Computed values

Within rev-vdW-DF2, CH3CHCH2 adsorbed on Ir(211) precovered with 3.7 O per nm² (1.09 nm² cell) is found to have a shortest interfacial C–Ir bond, adsorbate C to surface Ir of 2.19 Å, a r_max(C–H), adsorbate-internal bonds of 1.10 Å and a length of the longest C-C bond within the adsorbed species of 1.50 Å.